La migration by the vacancy mechanism in La3YO6 (space group Ia-3) (charge: 3, path: the easiest) was studied in r2SCAN on a learned potential's paths, where its migration energy for hops restricted to the diffusing species' own sites equals 1.93 eV.

In migration by the vacancy mechanism in luzonite-type InGa3P4 (space group P-43m) (charge: 3, path: the easiest) was studied in r2SCAN on a learned potential's paths, where its migration energy for hops restricted to the diffusing species' own sites equals 4.00 eV.

Mg migration by the vacancy mechanism in MgZn3O4 (space group Pmn21) (charge: 2, path: the easiest) was studied in HSE06 on a learned potential's paths, where its migration energy for hops restricted to the diffusing species' own sites equals 2.89 eV.